First-principles data

Within DFT-PBEsol, Pr5GeSi2 in I4/mcm is found to have a ΔE_f of -0.66 eV atom⁻¹.

monoclinic Cu2SiS3 in Cc was studied in derived from AMSET without the carriers' screening of phonons (r2SCAN's bands fitted to HSE06's, with spin-orbit coupling), and from the phonons' Boltzmann equation (r2SCAN+rVV10), where its dimensionless figure of merit at 600 K, optimised over electron concentration, with the phonon thermal conductivity scaled from 300 K equals 0.231.

pyroxene-type BiGaO3 (temperature: 300) was studied in Boltzmann equation in the hybrid HSE06, where its average lattice thermal conductivity at 300 K from the Boltzmann transport equation (HSE06) equals 2.90 W/mK, its HSE06-BTE phonon thermal conductivity at 300 K, minimised over all directions equals 1.68 W/mK, its max/min LTC anisotropy at 300 K (DFT-HSE06 + BTE) equals 2.54, its mean ratio of phonon linewidth to phonon frequency at 300 K from the Boltzmann equation with HSE06 force constants equals 2.72 % and its off-diagonal fraction κ_OD/κ_L at 300 K from phonon Boltzmann transport at the HSE06 level equals 16.04 %.

D019 Fe3Sn in P63/mmc was studied in r2SCAN+rVV10, where its ΔE_f equals 0.05 eV atom⁻¹.

BaSn3S4 (barium tin sulfide) in Pm was studied in AMSET without the carriers' screening of phonons (r2SCAN's bands fitted to HSE06's, with spin-orbit coupling), where its AMSET hole drift mobility at T = 900 K equals 12 cm² V⁻¹ s⁻¹, its peak thermoelectric power factor (PF) for holes calculated with AMSET at 900 K equals 4.6 μW/(cm K²), its S (AMSET, p = 10¹⁹ cm⁻³, T = 900 K) equals 355 μV/K, its p-type zT_max at 900 K for an assumed κ_lat equals 0.34, its second-best-axis μ_p at 900 K computed with AMSET equals 14 cm² V⁻¹ s⁻¹ and its hole POP scattering rate at 900 K (undoped crystal) equals 285.0 per ps.

Within the Boltzmann equation for a metal (on r2SCAN's electron-phonon coupling, with PBEsol's spin-orbit correction), Sc3Te2S2 in C2/m is found to have a conduction-electron mean free path at 300 K calculated with r2SCAN plus any correction for spin-orbit interaction of 8.0 nm, a resistivity due to phonon scattering at 300 K, calculated with the r2SCAN functional and any correction for spin-orbit interaction of 42.59 micro-ohm cm, a r2SCAN square-wire resistivity ρ (w = 8 nm, T = 300 K, any SOC correction included) of 50.7 micro-ohm cm, a Drude momentum relaxation time of electrons at 300 K in r2SCAN, with any spin-orbit coupling correction included of 15.0 fs, an electrical resistivity anisotropy ratio (max/min) of 2.08 and a minimum eigenvalue of the electron-phonon resistivity tensor ρ_e-ph at 300 K of 30.40 micro-ohm cm.

CuFeO3 (copper iron oxide) in R-3 was studied in r2SCANh, where its cell volume per atom equals 9.6 Å³/atom.

Within r2SCAN+rVV10, Cs2GeSe3 in C2/m is found to have a ΔE_f of -1.07 eV atom⁻¹.

Within DFT-r2SCAN, the (11-21) surface of NaLi2Pb3 in P6/mmm (remark: perhaps lowered by a distortion) is found to have a surface energy γ of 0.35 J/m².

ordered Cd0.75Zn0.25S in I-42m was studied in DD-RSH-CAM with spin-orbit coupling, where its calculated band gap E_g equals 2.89 eV.

The (101) surface of Nb5Si3 in I4/mcm was studied in DFT-r2SCAN, where its surface energy γ equals 2.27 J/m².

Within r2SCAN+rVV10, a (10-13) slab of ordered WTe0.5S1.5 in P3m1 (remark: may be polar) is found to have a surface energy γ of 1.14 J/m².